Calculated properties

GGA-PBEsol predicts that ScTiB4 (P6/mmm) (superlattice with a 1 + 1 repeat) has a formation energy of -1.02 eV/atom.
r²SCAN gives Sr5Se3STe (Cm) a formation energy of -2.31 eV/atom.
MACE-MPA-0 (machine-learned potential) gives MgPb2Sn2Te5 (Imm2) a formation energy of -0.45 eV/atom.
GGA-PBEsol predicts that HfTiNi2W2 (Imm2) has a formation energy of -0.10 eV/atom.
WC predicts that InGa2BAs4 (Pm) (remark: doubtful: it includes the strain energy of another functional's geometry) has a formation energy of -0.06 eV/atom.
r2SCAN+D4 gives In3Al2N5 (I-4m2) a formation energy of -0.68 eV/atom.
r²SCAN gives Ca4Au4AsP3 (Imm2) a formation energy of -1.01 eV/atom.
r²SCAN gives Al2B (P-3m1) a formation energy of 0.01 eV/atom.
HSE gives Ba2SnPbO6 (Fm-3m) a formation energy of -2.01 eV/atom.
DFT-LDA gives InAl4N5 (I-4) a formation energy of -1.40 eV/atom.
PET-OMAD-S (machine-learned potential) predicts that In2SnTe2S3 (P1) has a formation energy of -0.27 eV/atom.
BLYP predicts that V4S3O3 (C2) (remark: doubtful: it includes the strain energy of another functional's geometry) has a formation energy of -1.51 eV/atom.
TM predicts that CaSn2Te3 (P-3m1) has a formation energy of -0.74 eV/atom.
DFT-LDA gives MgZrRu4 (F-43m) a formation energy of -0.12 eV/atom.
DFT-LDA gives Sn4Zn2SeTe5 (P3m1) (remark: doubtful: it includes the strain energy of another functional's geometry) a formation energy of -0.23 eV/atom.
HSE gives BaBeAsH (P3m1) a formation energy of -0.80 eV/atom.